{"formula": "Bi25FeO39", "sg": "P1", "xc": "HSE06 hybrid DFT", "calculated band gap with spin-orbit coupling [eV]": 3.11}
{"formula": "Ta2RuSi2", "sg": "P4/mbm", "xc": "HSE06 hybrid DFT", "calculated band gap with spin-orbit coupling [eV]": 0.00}
{"formula": "KAmS2", "sg": "R-3m", "xc": "r²SCAN+rVV10", "calculated band gap with spin-orbit coupling [eV]": 0.00}
{"formula": "TaTcRuSi", "sg": "F-43m", "xc": "HSE06 hybrid DFT", "calculated band gap with spin-orbit coupling [eV]": 0.00}
{"formula": "SrPt3Zn2", "sg": "P6/mmm", "xc": "r2SCAN meta-GGA", "calculated band gap with spin-orbit coupling [eV]": 0.00}
{"formula": "CaHf2Ir2", "sg": "I4/mmm", "xc": "r2SCAN meta-GGA", "calculated band gap with spin-orbit coupling [eV]": 0.00}
{"formula": "EuSn3", "sg": "Pm-3m", "xc": "r2SCAN meta-GGA", "calculated band gap with spin-orbit coupling [eV]": 0.00}
{"formula": "Ti5CuSb3", "sg": "P6_3/mcm", "xc": "r2SCAN meta-GGA", "calculated band gap with spin-orbit coupling [eV]": 0.00}
{"formula": "IrAu2Zn3", "sg": "Cmmm", "xc": "r2SCAN meta-GGA", "calculated band gap with spin-orbit coupling [eV]": 0.00}
{"formula": "BiCuSe3", "sg": "C2/m", "xc": "HSE06 hybrid DFT", "calculated band gap with spin-orbit coupling [eV]": 0.00}
{"formula": "Cs3Ag2PuBr9", "sg": "P-3m1", "xc": "r²SCAN+rVV10", "calculated band gap with spin-orbit coupling [eV]": 0.09}
{"formula": "BaPtIn2Sn", "sg": "I4mm", "xc": "r2SCAN meta-GGA", "calculated band gap with spin-orbit coupling [eV]": 0.00}
{"formula": "PtTe5", "sg": "P2/m", "xc": "HSE06 hybrid DFT", "calculated band gap with spin-orbit coupling [eV]": 0.00}
{"formula": "BiP2O7", "sg": "P21", "xc": "HSE06 hybrid DFT", "calculated band gap with spin-orbit coupling [eV]": 0.00}
{"formula": "Y4SnCSb", "sg": "Cmcm", "xc": "r2SCAN meta-GGA", "calculated band gap with spin-orbit coupling [eV]": 0.00}
{"formula": "CuAuAl", "sg": "Ama2", "xc": "r2SCAN meta-GGA", "calculated band gap with spin-orbit coupling [eV]": 0.00}